We ran DFT-PBEsol on Y6SbO12 [R-3] and found that its elastic constant C33 is 272.9 GPa, its elastic constant C44 is 59.10 GPa, its Poisson's ratio from the Hill-averaged bulk and shear moduli is 0.318, its aggregate compressional wave velocity VP is 6.638 km s⁻¹, its vt (polycrystal) is 3.428 km s⁻¹ and its Debye temperature from elastic wave velocities is 481.4 K. We ran DFT-PBEsol on VAgGa2 [P4/mmm] and found that its elastic constant C33 is 177.4 GPa, its elastic constant C44 is 28.21 GPa, its polarization-averaged intraband plasma energy is 4.021 eV, its intraband plasma energy for polarisation parallel to the basal plane is 4.057 eV, its intraband plasma frequency ωp (E ∥ c) is 3.946 eV and its ρ × λ (directional average) is 15.38 10⁻¹⁶ Ω m². When NbTiSi [I4/mmm] is calculated with DFT-HSE06, the elastic constant C33 is 368.4 GPa, the elastic constant C44 is 102.3 GPa, the Poisson's ratio from the Hill-averaged bulk and shear moduli is 0.273, the aggregate compressional wave velocity VP is 7.166 km s⁻¹, the vt (polycrystal) is 4.005 km s⁻¹ and the Debye temperature from elastic wave velocities is 531.2 K. We ran DFT-PBEsol on trigonal scandium indium gallium nitride ScIn₆GaN₈ [P3m1] and found that its elastic constant C33 is 230.2 GPa, its elastic constant C44 is 48.38 GPa, its Poisson's ratio from the Hill-averaged bulk and shear moduli is 0.328, its aggregate compressional wave velocity VP is 5.782 km s⁻¹, its vt (polycrystal) is 2.925 km s⁻¹ and its Debye temperature from elastic wave velocities is 397.7 K. We ran DFT-PBEsol on tetragonal LaTiPt₂Ga intermetallic [I-4m2] and found that its elastic constant C33 is 191.6 GPa, its elastic constant C44 is 27.56 GPa, its polarization-averaged intraband plasma energy is 3.052 eV, its intraband plasma energy for polarisation parallel to the basal plane is 3.552 eV, its intraband plasma frequency ωp (E ∥ c) is 1.646 eV and its ρ × λ (directional average) is 16.88 10⁻¹⁶ Ω m². When trigonal Ga₂Al₂N₃P [P3m1] is calculated with DFT-PBEsol, the elastic constant C33 is 282.9 GPa, the elastic constant C44 is 68.38 GPa, the Poisson's ratio from the Hill-averaged bulk and shear moduli is 0.279, the Vickers hardness predicted by an empirical model is 11.65 GPa, the aggregate compressional wave velocity VP is 7.622 km s⁻¹ and the vt (polycrystal) is 4.219 km s⁻¹. We ran DFT-PBEsol on rhombohedral PdPt₂Bi₂ intermetallic [R-3m] and found that its elastic constant C33 is 174.3 GPa, its elastic constant C44 is 46.53 GPa, its Poisson's ratio from the Hill-averaged bulk and shear moduli is 0.393, its aggregate compressional wave velocity VP is 3.391 km s⁻¹, its vt (polycrystal) is 1.423 km s⁻¹ and its Debye temperature from elastic wave velocities is 173.9 K. When tetragonal In₂BP₃ [I-4m2] is calculated with DFT-PBEsol, the elastic constant C33 is 154.9 GPa, the elastic constant C44 is 48.64 GPa, the Poisson's ratio from the Hill-averaged bulk and shear moduli is 0.297, the Vickers hardness predicted by an empirical model is 6.081 GPa, the aggregate compressional wave velocity VP is 5.503 km s⁻¹ and the vt (polycrystal) is 2.958 km s⁻¹.